DFT results

[r²SCAN with semicore states] amorphous In-Zn-O with In:Zn = 1:1, Zn atom (bonded to 4 O at 1.92 to 2.12 Å), defect-free, quenched sample 2 (remark: such values missed their lab check; a learned potential made the glass): quadrupole coupling C_Q of ⁶⁷Zn = 21.7 MHz
[r2SCAN meta-GGA] amorphous In-Ga-Zn oxide (In:Ga:Zn = 1:2:1), Zn atom (bonded to 4 O; 3.61 Å from the defect) at interstitial H (charge -1; as H on metal; nearest metals Ga at 1.6 Å, Zn at 2.1 Å, Ga at 2.7 Å, Ga at 3.1 Å and Ga at 3.2 Å) (remark: such values missed their lab check; a learned potential made the glass; usually not the lowest form at this charge; includes a lasting rearrangement of the glass): quadrupole coupling C_Q of ⁶⁷Zn = 35.6 MHz, field-gradient asymmetry η = 0.34
[LAK on r²SCAN geometries] amorphous phase of In-Ga-Zn-O with 1:1:2 cation stoichiometry, Zn atom (bonded to 4 O at 1.95 to 1.99 Å), defect-free, quenched sample 2 (remark: such values missed their lab check; a learned potential made the glass): quadrupole coupling C_Q of ⁶⁷Zn = -13.5 MHz
[r²SCAN with semicore states] amorphous phase of InGaZnO4 (3 K/ps quench), Zn atom (bonded to 5 O at 1.93 to 2.21 Å), defect-free, quenched sample 5 (remark: such values missed their lab check; a learned potential made the glass): quadrupole coupling C_Q of ⁶⁷Zn = -18.3 MHz